DFT results

Compound & Theory & Vertical offset of Mn above the highest atoms of the clean substrate [Å] & Mn off-centering distance [Å] & Shortest Mn–Ru distance [Å] & Mn Bader charge [e] & Shift in the total slab moment [μ_B] & Maximal displacement magnitude among host atoms [Å] \\
\hline
Ru(10-11) with one Ru atom 2.3 Å below the surface replaced by Mn & rev-vdW-DF2 & -2.26 & 0.02 & 2.46 & 0.49 & 0.5 & 0.06 \\